ωB97M-V//ωB97X-D3(BJ) run on gaseous OsMe3, name: trimethylosmium finished: change in the cation's energy on relaxing from the neutral's geometry = -0.11 eV, change in the anion's energy on relaxing from the neutral's geometry = 0.00 eV
HSE06 on r²SCAN geometries run on 4H-SiC (P63mc) with As on 2.78% of the Si sites (1.3×10²¹ cm⁻³), periodic array of neutral dopants, site beside 4 C (quasi-cubic), at the undoped r2SCAN lattice, site symmetry 3m, no spin-orbit coupling (remark: this method missed its lab check; another form is close in energy, and other methods may prefer it) finished: optical effective mass (undoped host with as many electrons in rigid bands) = 0.433 m_e, unscreened plasma energy (undoped host with as many electrons in rigid bands) = 2.07 eV
r²SCAN run on low-density amorphous InGaZnO₄ (5.24 g/cm³), O atom (neighbours Ga at 1.75 Å (which has 4 O), Zn at 1.90 Å (4 O), In at 2.16 Å (4 O); 3.3 Å from the defect) at an O vacancy holding one H (charge -1; as H on metal; the missing O was bonded to 2 In and 2 Zn; nearest metals In at 1.7 Å, Zn at 1.8 Å, In at 2.1 Å, Zn at 2.3 Å and Ga at 3.4 Å) (remark: not checked against measurements; a learned potential made the glass; it may ionize in a larger cell; metals trap two of the electrons, and in HSE06 such forms are almost never as stable as charge +1; without the cell's charged background, about 0.2 eV higher per unit of positive charge; with the core hole its sign may differ) finished: initial-state O 1s binding-energy shift (relative to its element's mean in the defect-free film) = -0.53 eV, initial-state O 1s binding-energy shift (relative to the same atom without the defect) = -0.47 eV
r²SCAN run on HfO2 [P42/nmc], C on Hf's site (remark: this charge state isn't settled) finished: distance from the C atom to its nearest neighbour, O (charge -2) = 1.34 Å, displacement of the C atom from the lattice site (charge -2) = 0.68 Å, distance from the C atom to its nearest neighbour, O (charge -3) = 1.43 Å, displacement of the C atom from the lattice site (charge -3) = 0.75 Å
ωB97M-V/SMD//B3LYP-D4 run on HCl attack on a GeF₃-OSiH₃ cluster representing oxidized SiGe with Ge–O bond rupture in aqueous medium, explicit solvation by 3 extra waters, 1 molar etchant in preassociated form, associative channel (remark: this method missed its lab check) finished: Gibbs energy of the reactant complex relative to the separated reactants (25 °C) = 34.7 kJ/mol, Gibbs energy of the first intermediate relative to the separated reactants (adduct, 25 °C) = -27.0 kJ/mol, Gibbs energy of the second transition state relative to the separated reactants (Ge-O forms and H transfer, 25 °C) = -15.5 kJ/mol, Gibbs energy of the second intermediate relative to the separated reactants (adduct, 25 °C) = -35.3 kJ/mol, Gibbs energy of the third intermediate relative to the separated reactants (adduct, 25 °C) = -42.9 kJ/mol, Gibbs energy of the fourth intermediate relative to the separated reactants (adduct, 25 °C) = -18.6 kJ/mol
HSE06 run on alpha-quartz SiO₂ [P3₂21, #154], Cuᵢ, charge +2, spin 1/2, about C1 symmetry, nucleus: Si with 4 O at 1.57 to 1.69 Å, 2.76 Å from the atom with the most spin, the higher in isotropic coupling's size of 2 such (remark: the isotropic part lacks core polarization) finished: principal ²⁹Si hyperfine value (smallest in size) = 2.87 MHz, principal ²⁹Si hyperfine value (middle in size) = 3.99 MHz, principal ²⁹Si hyperfine value (largest in size) = 4.77 MHz
r²SCAN with HSE06 band edges run on YAG (Y3Al5O12) [Ia-3d], Ga on Y's site, in the growth that favours it most, with chemical potentials relative to the elements of -3.63 eV for Ga and -8.43 eV for Y (remark: not checked against measurements) finished: formation energy with Fermi level at valence band top (charge +2) = 0.54 eV, formation energy with Fermi level at valence band top (charge 0) = 1.72 eV, formation energy with Fermi level at valence band top (charge -1) = 6.82 eV, formation energy with Fermi level at valence band top (charge -2) = 11.77 eV, formation energy with Fermi level in mid gap = 1.72 eV
ωB97M-V//ωB97X-D3(BJ) run on gaseous SrS, name: strontium monosulfide (remark: not checked against measurements) finished: vertical ionization energy = 6.51 eV, adiabatic ionization energy = 6.27 eV, vertical electron affinity = 1.04 eV, adiabatic electron affinity = 1.14 eV, anion vertical detachment energy = 1.16 eV